We ran DFT (r2SCAN) on an O atom (bonded to 1 In and 3 Zn at 1.95 to 2.08 Å) in amorphous InGaZnO4 (defect-free, quenched sample 5) (remark: such values missed their lab check; a learned potential made the glass; the sign means little, as η is near 1) and found that its C_Q (e²qQ/h) of ¹⁷O is 2.23 MHz and its quadrupolar asymmetry parameter η$_Q$ is 0.99.
We ran ωB97M-V//r2SCAN+rVV10 on the reaction GaCl3* + TMEDA(g) → GaCl3(TMEDA)* (TMEDA = tetramethylethylenediamine) at a top Ga atom (originally bonded to 3 O) on bare β-Ga2O3(010) (1.37 nm² cell) (remark: not checked against measurements; a state may be metastable; the surface is metastable, as it has a lower form) and found that its energy of reaction for ligand uptake is -1.01 eV.
We ran HSE06 ΔSCF on r2SCAN+rVV10 geometries on a surface Si atom (bonded to 4 O, and to N of the adsorbate; 1.5 Å below the adsorbate-free surface's top heavy atom) beside intact adsorbed NEt3 on dried amorphous SiO$_2$ substrate with exposed, strained silicon sites and 1.4 × 10¹⁴ free OH groups per cm² (surface coverage 0.69 nm⁻²) (remark: its lab check passed, but had no case like this; one small patch, and a learned potential made the glass; the surface is metastable, as it has a lower form) and found that its BE(Si 2p3/2) relative to E$_{vac}$ of the surface prior to adsorption (single-line experimental calibration) is 109.13 eV and its Si 2p3/2 BE shift from the substrate signal is 0.28 eV.
When CH$_3$CCHCC* dissociation into CH$_3$CCH* and C2* on Mo(321) is calculated with optB88-vdW//rev-vdW-DF2 (remark: the same calculation in rev-vdW-DF2 missed its lab check; the barrier may be far too high, as the path may not begin at the reactant's lowest pose), the intrinsic activation energy of the surface step, from the adsorbed reactant is 0.84 eV.
We ran DD-PBE0 on HSE06 geometries on a C$_\text{Al}$ center in corundum (alumina) (charge +3, spin 1, about C1 symmetry, nucleus: O with 4 Al at 1.88 to 2.05 Å, 2.41 Å from the atom with the most spin) and found that its ¹⁷O isotropic hyperfine coupling constant is -15.9 MHz, its ¹⁷O anisotropic HFCC A$_{aniso}$ (A∥ = A$_{iso}$ + 2A_aniso) is -15.2 MHz, its ¹⁷O nuclear quadrupole coupling e²Qq/h is -1.26 MHz and its site spin magnetisation (Voronoi-cell integration) is 0.173 electrons.
We ran r2SCAN+rVV10 on the reaction N-H* + Hf(OiPr)4 → N-Hf(OiPr)3* + iPrOH (Hf(OiPr)4 = tetraisopropoxohafnium) on β-Si3N4(0001) with 6.0 OH and 6.0 NH per nm² (1.50 nm² cell) (remark: the slab has a lower form) and found that its d$_{TS}$(H–O) of the bond formed in the reaction is 1.05 angstrom, its d$_{TS}$(Hf–N) of the bond formed in the reaction is 3.22 angstrom, its N–H separation at the saddle point for the bond that breaks is 1.60 angstrom and its lower limit on the imaginary-mode wavenumber at the TS is 36 cm^-1.
When the Σ41 (443)[1-10] symmetric tilt grain boundary in diamond-cubic Si is calculated with DFT (r2SCAN), the nearest-neighbor Si-Si distance is 2.28 angstrom.
When the Mo(CO)6/m-HfO2(-111) adsorption system, fluorinated surface with 18.3 fluorine atoms/nm² (molecular adsorbate, areal density 0.76 nm⁻²) is calculated with HSE06-D3//r2SCAN+rVV10 (remark: not checked against measurements; the surface is metastable, as it has a lower form; a bond of the surface opens), the ΔE$_{ads}$ (negative means binding) is -0.80 eV.
When a C$_\text{Si}$ center in calcium monosilicide (CaSi) (space group Cmcm, no. 63) is calculated with DFT (r2SCAN), the relaxation volume V$_{rel}$ calculated with a supercell of 192 lattice sites is -18.7 Å³, the minimum interatomic distance between the defect atom and Si is 1.99 angstrom, the distance of the C defect atom from the centre of its site is 0.33 angstrom and the Bader charge on the C point-defect atom is -2.38 e.
When a lone Cl ad-atom on Ru(0001) is calculated with DFT (PBEsol) (remark: not checked against measurements), the energy change on adsorbing an isolated atom on the surface (negative if bound) is -4.250 eV.
We ran DFT (r2SCAN) on vacancy-mediated Co diffusion in Nb$_4$N$_3$ (space group I4/mmm, no. 139) (occupying the Nb lattice site, associated with a missing Nb atom) and found that its QTAIM (Bader) net atomic charge of Co at the saddle point is 0.51 e, its μ(Co) at the transition state is 1.94 Bohr magnetons, its saddle-point relaxation volume is -4.0 Å³, its shortest Co–N separation in the transition-state geometry is 2.18 angstrom and its shortest Co–Nb separation in the transition-state geometry is 2.75 angstrom.
We ran transition-state theory on RPBE on a single Ni adatom on a (1×1) Ni monolayer on Co(0001) (remark: not checked against measurements; the added element's arrangement is assumed) and found that its surface-diffusion hop rate per path, lowest-barrier direction, 25 °C is 6.1e+10 s⁻¹.
We ran DFT (PBEsol) on Ba-doped SrTiO$_3$ perovskite (2 Ba replacing Sr per 8 f.u.) (Cm (No. 8), single SQS cell at zero stress, a ≤ b ≤ c in the pseudocubic setting) (remark: not checked against measurements; omits the quantum motion that keeps real SrTiO3 non-polar; includes local shifts around the defects) and found that its average polar displacement of Ti along a is 0.042 angstrom, its polar displacement parallel to b averaged over titanium sites is 0.071 angstrom and its mean Ti polar displacement along the c axis is 0.071 angstrom.
When gaseous Sb(OiPr)3 is calculated with PBE0-D3(BJ), the permanent dipole moment is 1.36 D, the ε$_{HOMO}$ is -7.31 eV, the calculated ε$_{LUMO}$ − ε$_{HOMO}$ is 6.68 eV, the zero-point energy (ZPE) is 772.2 kJ mol⁻¹, the standard-state entropy at 298 K is 579 J/(mol K) and the harmonic wavenumber of the most intense infrared absorption is 994 cm^-1.
We ran DFT (PBEsol) on a lone Mo ad-atom on Rh(100) (remark: the same calculation in r2SCAN+rVV10 missed its lab check on metal adatoms) and found that its energy change on adsorbing an isolated atom on the surface (negative if bound) is -6.458 eV.
We ran HSE06 (relaxed in HSE06) on F on O's site in amorphous In-Ga-Zn oxide (In:Ga:Zn = 1:1:2) (at an O site originally bonded to Ga at 1.86 Å, Ga at 1.88 Å, Zn at 1.99 Å) (remark: a learned potential made the glass; not checked against measurements; one site in one model; the ion has left its site, so it's more like an interstitial near a neutral vacancy; includes a lasting rearrangement of the glass) and found that its (+1/-1) charge transition level below the CBM is -0.57 eV.